Simulation summary

crystal  space group  case  method  remark  defect formation energy [eV]
Nb2AsP  Imm2, no. 44  neutral P vacancy, 36-atom cell, from the pure elements  DFT (PBE)  -  4.30
InGaN2  R3m  neutral Ga vacancy, 28-atom cell, from the pure elements  PET-OMat-S (machine-learned potential)  -  6.61
GaAl5Sb6  Cm  neutral Sb vacancy (site 2 of 6), 36-atom cell, from the pure elements  DFT (PBEsol)  doubtful  3.22
GeSi5N8  Pm  neutral Ge interstitial, 28-atom cell, from the pure elements  SevenNet-0 (machine-learned potential)  -  3.21